DFT results

With r2SCAN + one-dimensional multiphonon theory with HSE06 coupling, we obtain for the Bᵢ defect in monoclinic hafnia (N↑ − N↓ equivalent to 0 μB at q = +3 and 1 μB at q = +2, higher-lying local minimum at q = +2) (remark: one charge is never the lowest (negative U); from an extrapolated curve; near or past the s-wave limit, so it only shows fast capture; such values missed their lab check badly, and real capture can be far faster) a direct multiphonon capture cross-section at 300 K (electron capture at charge +3) of 1.7e-13 cm².